Computed values

| crystal | system | method | remark | mean Born effective charge of O along a [e] | mean Born effective charge of O along b [e] | mean Born effective charge of O along c [e] |
|---|---|---|---|---|---|---|
| SrTiO3/LaScO3 superlattice (perovskite structure, (001) orientation) | stacking 1/1, all stresses relaxed, Pc structure, pc axes, a no longer than b | PBEsol on r2SCAN+rVV10 geometries | not checked against measurements | -2.83 | -2.83 | -2.84 |
| Ba4Zr3O10 (Ruddlesden-Popper) | (001) film, in-plane biaxial strain of +2%, space group No. 64 (Cmce), axes of the ideal parent RP cell, a ≤ b | PBEsol on r2SCAN+rVV10 geometries | not checked against measurements | -2.81 | -2.81 | -2.92 |
| Ruddlesden-Popper-type Sr4Ti3O10 with 2 La and 2 Sc substituting for Sr and Ti, respectively, per 2 formula units | lowest-energy arrangement found, stress-free, in P1, axes from the undistorted RP structure with a ≤ b | PBEsol on r2SCAN+rVV10 geometries | not checked against measurements; the Ruddlesden-Popper cell can't hold tilts that may lower it | -2.88 | -2.89 | -2.79 |
| a (101) superlattice of rutile TiO2 and GeO2 | 2 and 2 cation planes in turn, stress-free, space group P21/c, the ideal rutile cell's axes | PBEsol on r2SCAN+rVV10 geometries | not checked against measurements | -2.47 | -2.54 | -2.82 |
| CaTiO3 (perovskite, 8 f.u.) with 1 Zn-for-Ti and 2 Ta-for-Ti substitutions | most stable configuration found, fully relaxed, P1 symmetry, pseudocubic a ≤ b ≤ c | PBEsol on r2SCAN+rVV10 geometries | not checked against measurements | -2.90 | -2.90 | -2.85 |
| perovskite-phase BaTiO3 with Y occupying 6 of the Ba sites and Al occupying 6 of the Ti sites in 8 formula units | 1 SQS, stress = 0, SG Cc, pseudocubic a ≤ b ≤ c | PBEsol on r2SCAN+rVV10 geometries | not checked against measurements | -2.53 | -2.49 | -2.49 |
| Sr4Zr3O10 (Ruddlesden-Popper) | (001) film, +2% epitaxial strain, P21/c phase, ideal RP cell axes, a ≤ b | PBEsol on r2SCAN+rVV10 geometries | not checked against measurements; the Ruddlesden-Popper cell can't hold tilts that may lower it | -2.72 | -2.72 | -2.70 |